* θ-Al2O3 in C2/m, N on O's site next to a vacancy of O, charge 0, spin 1/2, on the O site with 3 Al at a mean 1.83 Å and the O site with 4 Al at a mean 1.93 Å, about Cs symmetry, nucleus: Al with 4 O at 1.87 to 1.95 Å and 1 N at 1.89 Å, 3.43 Å from the atom with the most spin, mean of 2 alike: hybrid DFT (HSE06) (remark: this charge is never the stable one) quadrupole coupling constant CQ(²⁷Al) -13.0 MHz, ηQ 0.89, atomic spin population (Voronoi partitioning) 0.090 electrons, atomic s spin population ρs (PAW sphere) 0.001 electrons, integrated p spin density inside the atomic PAW sphere 0.006 electrons, d-orbital spin population in the atom's PAW sphere 0.005 electrons
* wurtzite AlN in P63mc, Co on Al's site, charge -2, spin 1, about C1 symmetry, nucleus: Al with 4 N at 1.81 to 1.92 Å, 3.02 Å from the atom with the most spin: PBEsol on HSE06 geometries quadrupole coupling constant CQ(²⁷Al) -7.07 MHz, atomic spin population (Voronoi partitioning) -0.003 electrons